Within GGA-PBEsol, In₄BSb₅ (Imm2, No. 44) is found to have a formation energy of 0.12 eV per atom.
Within N12, Zn₃Zr₂Ge (Pmm2, No. 25) is found to have a formation energy of -0.45 eV per atom.
Cd₂CsBO₃Cl₂ (R32, No. 155) was studied in r²SCAN, where its formation energy equals -1.88 eV per atom.
NbScCa₂O₆ (R3̄, No. 148) was studied in DFT-LDA (remark: doubtful: it includes the strain energy of another functional's geometry), where its formation energy equals -3.50 eV per atom.
HfFeIrZn (F-43m) was studied in r²SCAN (remark: doubtful: the run may have ended in a false, metastable or unconverged electronic or spin state), where its formation energy equals -0.33 eV per atom.
Zn₄Mg₂Se₅Te (P3m1, No. 156) was studied in PET-OMat-S (machine-learned potential), where its formation energy equals -0.83 eV per atom.
BiHgRbBrCl₅ (P1, No. 1) was studied in LAK (remark: doubtful: it includes the strain energy of another functional's geometry), where its formation energy equals -1.28 eV per atom.
Within GGA-PBEsol, TiRh2In (P4/mmm) is found to have a formation energy of -0.66 eV per atom.
SnAuPd₂ (Fm3̄m, No. 225) was studied in HSE, where its formation energy equals -0.52 eV per atom.
Within PET-OMat-S (machine-learned potential), Mo2N (R-3m) is found to have a formation energy of -0.29 eV per atom. In the lab, Mo2N (phase not stated) shows a formation enthalpy of -19.5 kcal/mol, or -0.282 eV/atom (298.15 K, combustion calorimetry).
Ta4NiIr7 (C2/m) was studied in GGA-PBEsol, where its formation energy equals -0.60 eV per atom.
Within SevenNet-0 (machine-learned potential), SnIn (P4/mmm, No. 123) is found to have a formation energy of -0.01 eV per atom.
Within WC, Zn₄CsP₃ (P4/mmm, No. 123) is found to have a formation energy of -0.32 eV per atom.
SnTaBa₂O₆ (Fm3̄m, No. 225) was studied in HSE, where its formation energy equals -2.56 eV per atom.
Within HSE, ordered Ca₃Mg₀.₅Cd₁.₅Ga (I4mm, No. 107) is found to have a formation energy of -0.31 eV per atom.
Within HSE, MnPd2Cu (Fm-3m) is found to have a formation energy of -0.52 eV per atom.
Within WC, SnPtMg (F4̄3m, No. 216) is found to have a formation energy of -0.62 eV per atom.
Within DFT-LDA, Co₃NbS₄ (P4̄3m, No. 215) (remark: not the ground state; doubtful: it includes the strain energy of another functional's geometry) is found to have a formation energy of -0.48 eV per atom.
Within OFR2, In₂AuCu₅ (I4/mmm, No. 139) (remark: doubtful: it includes the strain energy of another functional's geometry) is found to have a formation energy of 0.00 eV per atom.
In₅AuBa (P4/mmm, No. 123) was studied in SG4, where its formation energy equals -0.28 eV per atom.
Within MACE-MPA-0 (machine-learned potential), InCuSn₂ (P4/mmm, No. 123) is found to have a formation energy of 0.20 eV per atom.
Zn₂Be₃S₃Se₂ (R3m, No. 160) was studied in PET-OMat-S (machine-learned potential), where its formation energy equals -0.80 eV per atom.
Within GGA-PBEsol, SnGaInLa (Pmmm, No. 47) is found to have a formation energy of -0.57 eV per atom.
Within HSE, CoRhMo₂ (Pmmm, No. 47) is found to have a formation energy of 0.13 eV per atom.
Ti2TaAl (Fm-3m) was studied in rVV10, where its formation energy equals -0.17 eV per atom.
RuOF (P3m1, No. 156) was studied in r2SCAN-L (remark: doubtful: it includes the strain energy of another functional's geometry), where its formation energy equals -1.18 eV per atom.
Within r²SCAN, AlAuTi (P6̄2m, No. 189) is found to have a formation energy of -0.49 eV per atom.
Within GGA-PBEsol, Mg3STe2 (Imm2) is found to have a formation energy of -1.00 eV per atom.
PbHgCs₂Se₄ (I4̄, No. 82) was studied in SOGGA11, where its formation energy equals -0.58 eV per atom.
Within r²SCAN, ordered ZrS₀.₅Se₁.₅ (P1̄, No. 2) (remark: doubtful: it includes the strain energy of another functional's geometry) is found to have a formation energy of -1.63 eV per atom.
ZnRuHf₂ (P4/mmm, No. 123) was studied in r²SCAN, where its formation energy equals -0.52 eV per atom.
Nb₂Hf₂N₃ (Imm2, No. 44) was studied in r2SCAN+SOC, where its formation energy equals -1.39 eV per atom.